When an O atom (bonded to 3 Ga at 1.83 to 1.93 Å; 5.0 Å from the defect's centre; 5.7 Å into the β-Ga2O3 from the interface) at an O vacancy with added 2 H (charge +2; 2.4 Å into the β-Ga2O3 from the interface) in a stack of amorphous Al2O3 on the (-201) surface of β-Ga2O3 is calculated with HSE06 hybrid DFT (remark: one small model of the interface; the glass has partly ordered), the intrinsic-atomic-orbital (IAO) charge of O (ground state) is -0.75 e.